Calculated properties

Ca₆Sc₂N₂Bi₃Sb [C2, #5] by DFT-PBEsol => calculated band gap 0.00 eV